| crystal | symmetry | system | theory | remark | result |
|---|---|---|---|---|---|
| CdK2S4Sn (100) | I-4 | 18.1-Å-thick slab | HSE06 | - | computed minimum vertical band gap 2.896 eV |
| PdV (001) | P4/nmm | 17.8-Å-thick slab | optB86b-vdW | - | mean density of states in a window of roughly ±0.2 eV centred on EF 1.287 states/eV per atom |
| CdInLiSe3 (010) | Cm | 6.3-Å-thick slab | PBEsol | - | surface formation energy 0.41 J m⁻² |
| AgGa5In | P4/mmm | Mg_Ag defect, 1-in-8 replacement | PBEsol | doubtful | substitution energy -0.36 eV |
| BaMnP2Se8 | P-3 | Si_P defect, 1-in-6 replacement | HSE06 | doubtful | computed maximum bandgap in the neighbourhood of the Fermi energy 0.464 eV |
| Ag2AlY4Zn (10-10) | R-3m | 7.3-Å-thick slab | HISS | - | workfunction 3.28 eV |
| pseudobrookite-type Al2O5Ti | - | Ge_O defect (next to 3 Al and 1 Ti), 1-in-30 replacement | HISS | - | computed maximum bandgap in the neighbourhood of the Fermi energy 3.145 eV; computed energy gap between occupied and unoccupied states 2.579 eV |
| CaPb4S5 (010) | Immm | 8.8-Å-thick slab | PET-OMat-S (machine-learned potential) | - | surface formation energy 0.26 J m⁻² |
| Al3Nb5 | - | (101)-oriented slab, around 11 angstroms thick, outermost niobium swapped out for zirconium | PBEsol | - | avg. NN distance rNN 2.657 Å; thickness excluding van der Waals radii 10.32 Å; separation between a replacement atom and the closest atom in the rest of the thin film 2.783 Å |
| Ag2BiPSr2 | P3m1 | - | PET-OMAD-S (machine-learned potential) | - | elastic constant C44 25.22 GPa; isotropic Poisson ratio (VRH) 0.249; longitudinal wave speed cL in a polycrystal 3.454 km/s; transverse elastic wave velocity in the polycrystal 1.997 km/s; Debye temperature (elastic) 223.0 K |
| MoNb6 | C2/m | - | PBEsol | without LO-TO splitting | highest Γ-point phonon frequency 224 1/cm |
| BaN6 (010) | P21/m | 10.8-Å-thick slab | PBEsol | - | surface formation energy 0.31 J m⁻² |
| BaNiGe | Pnma | - | r2SCAN | - | E_f -0.55 eV atom⁻¹ |
| Ac2CoCuO6 | C2/m | neutral Cu vacancy, 40-atom cell | PBEsol | doubtful | net spin magnetisation per cell 6.658 μ_B |
| CoPRh (100) | P4/nmm | 8.7-Å-thick slab | PBEsol | - | mean density of states in a window of roughly ±0.2 eV centred on EF 1.008 states/eV per atom |
| Ir4LiNa3Sn4Ti4 | P-43m | - | LDA | - | conduction-band effective mass 0.71 m₀ |